aqueous Si–N bond cleavage in Si(OH)₂F-NHSiH₃ (Si3N4 cluster model) by H2O with the assistance of H₃PO₄, 3 additional explicit water molecules, 1 M etchant, associative mechanism by ωB97M-V/SMD//B3LYP-D4 (remark: this method missed its lab check) → Gibbs energy change ΔG for forming the prereaction complex from the separated reactants at 25 °C 14.4 kJ mol⁻¹
HF/HCl attack on the Si–N bond of Si(OSiH₃)(NH₂)₂–NHSiH₃ (SiON cluster model) in water, associative reaction path, 1 M etchant as a preformed complex, 3 added explicit waters by LC-ωPBE-D3(BJ)/SMD//B3LYP-D4 (remark: this method missed its lab check) → Gibbs energy change ΔG for forming the prereaction complex from the separated reactants at 25 °C -32.3 kJ mol⁻¹, ΔG_TS1 vs. isolated reactants (Si–F bond making plus 4 H transfers, T = 25 °C) -9.4 kJ mol⁻¹, Gibbs free energy at 25 °C of adduct intermediate Int1 referenced to the infinitely separated reactants -95.2 kJ mol⁻¹, Gibbs free energy change ΔG on going from the separated reactants to the second TS (Si–O bond formation) at 25 °C -63.6 kJ mol⁻¹, ΔG(separated reactants → adduct Int2) at 25 °C -99.2 kJ mol⁻¹, Gibbs free energy of TS3 (3 H transfers) relative to the separated reactants at 25 °C -71.4 kJ mol⁻¹
aqueous-phase Si–N bond cleavage by H2O in the silicon nitride model cluster Si(OH)₃-NHSiH₃, 1 extra explicit H2O, pure water with no added etchant, stepwise via adduct by ωB97M-V/SMD//B3LYP-D4 (remark: this method missed its lab check) → Gibbs energy change ΔG for forming the prereaction complex from the separated reactants at 25 °C 13.3 kJ mol⁻¹, ΔG_TS1 vs. isolated reactants (Si–O bond making plus 2 H transfers, T = 25 °C) 98.7 kJ mol⁻¹, Gibbs energy of the addition intermediate at 25 °C measured from the isolated reactants 25.7 kJ mol⁻¹, ΔG(separated reactants → product complex) at 25 °C -14.9 kJ mol⁻¹
aqueous Zn(OH)(H₂O)₂-TeH + HF reaction (Zn–Te cleavage, ZnTe cluster model), microsolvated by 3 extra waters, 1 mol/L etchant, metal binds the entering ligand first by ωB97M-V/C-PCM//B3LYP-D4 (remark: this method missed its lab check; includes the metal's uptake of water; the metal may hold too few waters) → Gibbs energy change ΔG for forming the prereaction complex from the separated reactants at 25 °C -38.7 kJ mol⁻¹, ΔG_TS1 relative to the sum of the isolated reactants (Zn–F bond making, T = 25 °C) -19.3 kJ mol⁻¹, intermediate free energy referenced to the free reactants (bond not yet broken, entering group other than water bonded to the metal, 25 °C) -45.1 kJ mol⁻¹, ΔG(separated reactants → product complex) at 25 °C -9.0 kJ mol⁻¹
aqueous cleavage of the Ge-O bond of GeH(GeH3)2-OH (a cluster model of germanium) by acid hydrolysis with H3O⁺, 3 additional explicit water molecules, 1 M etchant, associative mechanism by PBE0-D3(BJ)/SMD//B3LYP-D4 (remark: this method missed its lab check) → Gibbs energy change ΔG for forming the prereaction complex from the separated reactants at 25 °C 11.9 kJ mol⁻¹, Gibbs energy of the addition intermediate at 25 °C measured from the isolated reactants 20.8 kJ mol⁻¹, ΔG(separated reactants → product complex) at 25 °C 13.4 kJ mol⁻¹
the aqueous cleavage of the Si-Sb bond of Si(OH)3-SbH2 (a cluster model of antimony-doped silicon) by HF, 3 further explicit waters, etchant at 1 mol/L, associative path by PBE0-D3(BJ)/SMD//B3LYP-D4 (remark: this method missed its lab check) → Gibbs energy change ΔG for forming the prereaction complex from the separated reactants at 25 °C 16.1 kJ mol⁻¹, ΔG_TS1 vs. isolated reactants (Si–F bond making plus 2 H transfers, T = 25 °C) 54.1 kJ mol⁻¹, Gibbs free energy at 25 °C of adduct intermediate Int1 referenced to the infinitely separated reactants 38.6 kJ mol⁻¹, relative free energy of TS2 at 25 °C (Si-Sb cleavage, separated reactants taken as zero) 47.6 kJ mol⁻¹, free energy of intermediate 2, with the bond cleaved and a new group on the centre, relative to the isolated reactants at 25 °C 16.0 kJ mol⁻¹, ΔG‡ for H transfer via TS3 measured from the separated reactants at 25 °C 17.1 kJ mol⁻¹
the aqueous cleavage of the Hf-N bond of Hf(OH)3-NH2 (a cluster model of the oxidised surface of a nitride of Hf) by acid hydrolysis with H3O⁺, 3 further explicit waters, etchant at 1 mol/L, hydrolysis by r2SCAN-D4/SMD//B3LYP-D4 (remark: this method missed its lab check; includes the metal's uptake of water; the metal may hold too few waters) → Gibbs energy change ΔG for forming the prereaction complex from the separated reactants at 25 °C -132.4 kJ mol⁻¹, ΔG‡ (Hf–N cleavage, 25 °C, vs. separated reactants) -88.8 kJ mol⁻¹, ΔG(separated reactants → product complex) at 25 °C -149.1 kJ mol⁻¹
Hf-N cleavage by aqueous OH⁻ etchant on surface-oxidized Hf nitride (surface cluster model Hf(OH)₃-NH₂), with 3 extra water molecules treated explicitly, 1 mol L⁻¹ etchant, via hydrolysis by ωB97M-V/C-PCM//B3LYP-D4 (remark: this method missed its lab check; includes the metal's uptake of water; the metal may hold too few waters) → Gibbs energy change ΔG for forming the prereaction complex from the separated reactants at 25 °C -169.1 kJ mol⁻¹, ΔG‡ (Hf–N cleavage, 25 °C, vs. separated reactants) -118.8 kJ mol⁻¹, ΔG(separated reactants → product complex) at 25 °C -154.5 kJ mol⁻¹